With DFT (PBEsol), we obtain for AgAlSe₂O₈ (C2/m) a formation energy of -1.1 eV/atom.
Calculations on a neutral Cu-on-Ir antisite in Ir4Cu3O12 (Im-3) (38-atom cell) with DFT (PBEsol) yield a density of electronic states g(E) within roughly 0.4 eV on either side of the Fermi level of 0.715 states/eV per atom.
With DFT (r2SCAN), we obtain for the vanadium(IV) oxide(110) surface (Cmcm) (4.7 Å thick layer) an E_vac − E_CBM of 5.6 eV.
Calculations on In_Zn in YSc₂Pd₄Zn (R3̄m) (sublattice concentration 1/4) with DFT (PBEsol) yield a substitution energy E_sub of -0.2 eV.